First-principles data

crystal	symmetry	functional	calculated energy band gap [eV]
monoclinic Ca₂Ge₃O₈	C2/m	an optimally tuned hybrid with spin-orbit coupling	6.18